PET-OMat-S (machine-learned potential) run on Nb2PtNi (space group P21/m) finished: B_0 = 196 GPa
r²SCAN run on PdZr3Hf3Sb2 (space group P-62m), +1.5% biaxial strain parallel to (0001) finished: lattice parameter a = 7.902 Å, unit cell dimension c = 3.638 Å, density = 9.784 g cm⁻³, mean NN distance = 2.864 Å, minimum first-shell coordination distance d_min of Zr = 3.013 Å, longest Zr–X distance (X = first-shell neighbor) = 3.638 Å